DFT results

r2SCAN+rVV10 run on Y3Pd2Si3 in Cmcm finished: highest plasma frequency of any direction = 3.04 eV, ratio of the middle to the lowest plasma frequency = 1.9
r2SCAN+rVV10 run on Ni8Bi8SI in P4 finished: highest plasma frequency of any direction = 3.62 eV, difference between the highest and the lowest plasma frequency = 2.02 eV
r2SCAN+rVV10 run on CaNiSi2 in Cmcm finished: highest plasma frequency of any direction = 5.65 eV, difference between the highest and the lowest plasma frequency = 1.80 eV
r2SCAN+rVV10 run on CaIn2 in P6_3/mmc finished: highest plasma frequency of any direction = 2.34 eV, difference between the highest and the lowest plasma frequency = 0.76 eV
r2SCAN+rVV10 run on 1T-tantalum ditelluride in P-3m1 finished: highest plasma frequency of any direction = 4.63 eV, mean plasma frequency within the layers = 4.63 eV
r2SCAN+rVV10 run on HfTa2Te2 in I4mm finished: highest plasma frequency of any direction = 3.26 eV, mean plasma frequency within the layers = 3.26 eV
r2SCAN+rVV10 run on AuSe2 in P-3m1 finished: highest plasma frequency of any direction = 8.16 eV, mean plasma frequency within the layers = 7.63 eV
r2SCAN+rVV10 run on NiNbTe5 in Cmcm finished: highest plasma frequency of any direction = 4.05 eV, ratio of the highest to the lowest plasma frequency = 2.90